{"formula": "Cr2CN", "sg": "Pmm2, orthorhombic", "xc": "r2SCAN meta-GGA", "cell volume per atom [Å3/atom]": 8.1}
{"formula": "Zr2Cr3Fe intermetallic", "sg": "C2/m, monoclinic", "xc": "r2SCAN meta-GGA", "cell volume per atom [Å3/atom]": 16.2}
{"formula": "CsCaFe2Cl8", "sg": "C2/m", "xc": "r²SCAN+U+rVV10", "cell volume per atom [Å3/atom]": 30.0}
{"formula": "V3MnFe2 intermetallic", "sg": "Cmmm, orthorhombic", "xc": "r2SCAN meta-GGA", "cell volume per atom [Å3/atom]": 13.1}
{"formula": "Re3Pd intermetallic", "sg": "P6_3/mmc, hexagonal", "xc": "r2SCAN meta-GGA", "cell volume per atom [Å3/atom]": 14.6}
{"formula": "CsPuO4", "sg": "P21/c", "xc": "r²SCAN+U", "cell volume per atom [Å3/atom]": 18.4}
{"formula": "ScZrRu2", "sg": "Fm-3m", "xc": "r2SCAN meta-GGA", "cell volume per atom [Å3/atom]": 16.8}
{"formula": "Sc5Ni4Ge4Si2", "sg": "Immm, orthorhombic", "xc": "r2SCAN meta-GGA", "cell volume per atom [Å3/atom]": 15.8}
{"formula": "CaGeBr4", "sg": "C2, monoclinic", "xc": "r²SCAN+rVV10", "cell volume per atom [Å3/atom]": 31.0}
{"formula": "Y3AgSiSe7", "sg": "P6_3, hexagonal", "xc": "r2SCAN meta-GGA", "cell volume per atom [Å3/atom]": 23.6}
{"formula": "Sc6Te3SeS2", "sg": "C2/m, monoclinic", "xc": "r2SCAN meta-GGA", "cell volume per atom [Å3/atom]": 21.8}
{"formula": "KMgH2F", "sg": "P4/mmm, tetragonal", "xc": "r2SCAN meta-GGA", "cell volume per atom [Å3/atom]": 12.7}